Computed values

## Ta3B4 (Immm)
r²SCAN results
interband ε2 (0.5 eV): 57
interband ε2 (0.75 eV): 41
interband ε2 (1 eV): 34
interband ε2 (1.25 eV): 26
interband ε2 (1.5 eV): 23
interband ε2 (2 eV): 18

## rhombohedral CHf4N3 (R-3m, rhombohedral)
r²SCAN results
interband ε2 (0.5 eV): 30
interband ε2 (0.75 eV): 41
interband ε2 (1 eV): 11
interband ε2 (1.25 eV): 4.6
interband ε2 (1.5 eV): 2.4
interband ε2 (2 eV): 1.0

## cubic GaSn (Pm-3m, cubic)
r²SCAN results
interband ε2 (3 eV): 5.0
interband ε2 (5 eV): 1.0

## tetragonal AgLa8 (I4/mmm, tetragonal)
r²SCAN results
interband ε2 (0.5 eV): 131
interband ε2 (0.75 eV): 90
interband ε2 (1 eV): 67
interband ε2 (1.25 eV): 50
interband ε2 (1.5 eV): 35
interband ε2 (2 eV): 22

## tetragonal Mg4S5Y (I4/mmm, tetragonal)
r²SCAN results
interband ε2 (3 eV): 1.2
interband ε2 (5 eV): 4.1

## hexagonal Ca2Pt3Si (P63/mmc, hexagonal)
r²SCAN results
interband ε2 (0.5 eV): 63
interband ε2 (0.75 eV): 34
interband ε2 (1 eV): 27
interband ε2 (1.25 eV): 32
interband ε2 (1.5 eV): 26
interband ε2 (2 eV): 15

## monoclinic BaBiPt (C2/m, monoclinic)
r2SCAN+rVV10 results
interband ε2 (0.5 eV): 17
interband ε2 (0.75 eV): 11
interband ε2 (1 eV): 13
interband ε2 (1.25 eV): 15
interband ε2 (1.5 eV): 15
interband ε2 (2 eV): 12

## monoclinic CuPtRh6 (C2/m, monoclinic)
r²SCAN results
interband ε2 (0.5 eV): 295
interband ε2 (0.75 eV): 200
interband ε2 (1 eV): 118
interband ε2 (1.25 eV): 72
interband ε2 (1.5 eV): 49
interband ε2 (2 eV): 29

## cubic Au2BiSr (Fm-3m, cubic)
r2SCAN+rVV10 results
interband ε2 (0.5 eV): 42
interband ε2 (0.75 eV): 30
interband ε2 (1 eV): 37
interband ε2 (1.25 eV): 30
interband ε2 (1.5 eV): 20
interband ε2 (2 eV): 9.7

## V3MoMn2 (P4/mmm)
r²SCAN results
interband ε2 (0.5 eV): 75
interband ε2 (0.75 eV): 42
interband ε2 (1 eV): 39
interband ε2 (1.25 eV): 44
interband ε2 (1.5 eV): 39
interband ε2 (2 eV): 29

## ScTa2Pt9 (P4/mmm)
r²SCAN results
interband ε2 (3 eV): 31
interband ε2 (5 eV): 8.8

## SrLaIn2 (P4/mmm)
r²SCAN results
interband ε2 (3 eV): 7.3
interband ε2 (5 eV): 3.3